formula	space group	functional	remark	formation enthalpy [eV atom⁻¹]	experiment
orthorhombic SrCa₂As₂P	No. 38	DFT-r2SCAN	-	-1.28	-
Rh3P3I4Cl2	Cm	r2SCAN+rVV10	doubtful: it includes the strain energy of another functional's geometry	-0.67	-
Y2SiSe	P4/mmm	PET-OMAD-S (machine-learned potential)	-	-1.38	-
orthorhombic Zr₂SSeTe₂	No. 44	DFT (LDA)	-	-1.01	-
orthorhombic Nb₂Rh₄ZnHg	No. 65	r2SCAN+SOC	doubtful: it includes the strain energy of another functional's geometry	-0.46	-
Sn2PtS3Te3	P3m1	optB88-vdW	-	-0.26	-
K2TiNbO6	Fm-3m	DFT-HSE06	doubtful: it includes the strain energy of another functional's geometry	-2.36	-
trigonal TiWSi₂C₄	No. 156	PET-OMAD-S (machine-learned potential)	-	0.03	-
rhombohedral Mg₄Se₇O	No. 146	DFT-r2SCAN	-	-1.06	-
monoclinic ordered ZrS₁.₅Se₀.₅	No. 6	HSE06+D3(BJ)	-	-1.59	-
trigonal MgZn₂Se₃	No. 156	DFT-PBEsol	-	-0.84	-
tetragonal MnCoSi₄	No. 123	DFT-PBEsol	-	-0.45	-
tetragonal ZnAu₂Al	No. 123	DFT-r2SCAN	-	-0.26	-
rhombohedral In₄Al₃As₂Bi₅	No. 160	DFT-r2SCAN	-	-0.11	-
monoclinic Sn₂TiS₆	No. 12	DFT (LDA)	doubtful: it includes the strain energy of another functional's geometry	-0.74	-
hexagonal Ba₃Sr₃B₂P₂O₆	No. 187	r2SCAN+D3(BJ)	-	-2.55	-
monoclinic Cs₃Bi₃Te₂SSe₃	No. 8	DFT-HSE06	-	-0.76	-
MnNi3S4	P-43m	DFT-r2SCAN	-	-0.55	-
CaCd2Zn2Se5	R3m	DFT-HSE06	-	-0.99	-
tetragonal ordered Mg₃Ga₀.₅Al₀.₅	No. 123	PET-MAD-S 1.6 (machine-learned potential)	-	-0.05	-
KB2NbO6	R-3	r2SCAN+D3(BJ)-ATM	-	-2.70	-
tetragonal Ti₂Ru₃	No. 139	r2SCAN-L	doubtful: it includes the strain energy of another functional's geometry	-0.48	-
monoclinic KNa₃H₂O₂Cl₂	No. 6	MACE-MPA-0 (machine-learned potential)	-	-1.65	-
tetragonal ruthenium dioxide	No. 136	DFT-HSE06	doubtful: it includes the strain energy of another functional's geometry	-0.98	formation enthalpy = -72.8 kcal/mol (298 K)
tetragonal CsBaP	No. 129	DFT-r2SCAN	-	-0.86	-
WRuCoPt	Pmmm	PET-OMat-S (machine-learned potential)	-	-0.11	-
tetragonal RbLaF₄	No. 123	DFT-r2SCAN	-	-4.02	-
cubic BaSr₂Mg	No. 225	vdW-DF3-opt2	-	0.02	-
tetragonal Cs₂Mg₂PSb	No. 99	DFT-PBEsol	-	-0.60	-
tetragonal ordered WGe₀.₅Si₁.₅	No. 123	optB88-vdW	doubtful: it includes the strain energy of another functional's geometry	-0.05	-
trigonal CrNbWN₃	No. 156	DFT-PBEsol	not the ground state; doubtful	-0.73	-
LiHTe	P21/m	RPA@r2SCAN	doubtful: it includes the strain energy of another functional's geometry	-0.41	-